First-principles data

Ga4Zn2Ba3 (P-6m2) by DFT (r2SCAN) → electrons per atom (filled shells, Ba 5p) 6.0, band centre from the Fermi level (filled shells, Ba 5p) -13.80 eV, electrons per atom (filled shells, Zn 3d) 10, band centre from the Fermi level (filled shells, Zn 3d) -7.22 eV, electrons per atom (filled shells, Ga 4s) 1.3, band centre from the Fermi level (filled shells, Ga 4s) -6.13 eV
PdK2TeS (Imm2) by hybrid DFT (HSE06) → calculated band gap 1.54 eV
KBeF3 (P212121) by r2SCAN shifted to the HSE06 gap → onset of direct absorption at 1 per μm 9.72 eV, calculated onset above band gap 0.32 eV, onset of direct absorption at 10 per μm 10.40 eV, direct absorption at 589 nm 0.00 per μm, efficiency of an ideal solar cell 0.5 μm thick by direct absorption 0.0 %
NiBe3KF9 (P-6c2) by hybrid DFT (HSE06) → calculated least direct gap 6.80 eV
C2H6CsNO4S2 (P21/c) by hybrid DFT (HSE06) → calculated band gap 7.40 eV
Tl2CrF5 (P4/mmm) by r2SCAN+U shifted to the HSE06 gap → refractive index at long wavelengths 1.68, electronic permittivity 2.82, refractive index at 589 nm 1.70, birefringence at long wavelengths 0.006, birefringence at 589 nm 0.008, Abbe number 42
Cd4Pt (Im-3m) by DFT (r2SCAN) → mean Bader basin volume (Pt) 23.9 Å³, mean Bader basin volume (Cd) 24.2 Å³
VAuLi2O2 (P-3m1) by DFT (r2SCAN) → field gradient Vzz (V) -3.60 ×10²¹ V/m², field gradient's asymmetry (V) 0.62, quadrupole coupling size (V) 4.52 MHz, highest NQR line (V) 0.931 MHz
Pt2Zr (I4/mmm) by DFT (r2SCAN) → field gradient Vzz (Zr) 0.54 ×10²¹ V/m², field gradient's asymmetry (Zr) 0.00, quadrupole coupling size (Zr) 2.29 MHz, highest NQR line (Zr) 0.688 MHz
RhNi4Sc (F-43m) by DFT (r2SCAN) → shear modulus 90.2 GPa, Young's modulus 233 GPa, Poisson ratio 0.29, density 8.48 g/cm³, hydrostatic bulk modulus 188 GPa, universal anisotropy index 0.02
PtRb2SeS (Imm2) by r2SCAN+rVV10 → volume 27.2 Å³/atom
ZnTi3 (Pm-3n) by DFT (r2SCAN) → states at the Fermi level per eV per atom of its element (Ti 3d) 1.10, states at the Fermi level per eV per atom of its element (Zn 3d) 0.023
RuRbCl6 (R-3m) by r2SCAN+rVV10 → formation energy -1.15 eV/atom
BaPtIn4 (Cmcm) by DFT (r2SCAN) → states at the Fermi level per eV per atom of its element (Ba 5d) 0.37, states at the Fermi level per eV per atom of its element (Pt 5d) 0.18, states at the Fermi level per eV per atom of its element (In 5s) 0.063, states at the Fermi level per eV per atom of its element (In 5p) 0.29
Au4Zn3Ga (I4/mmm) by DFT (r2SCAN) → shear modulus 16.9 GPa, Young's modulus 48.5 GPa, Poisson ratio 0.44, density 13.8 g/cm³, hydrostatic bulk modulus 128 GPa, universal anisotropy index 7.3
MgNbNi2Sn2 (R3m) by DFT (r2SCAN) → states at the Fermi level 0.45 per eV per atom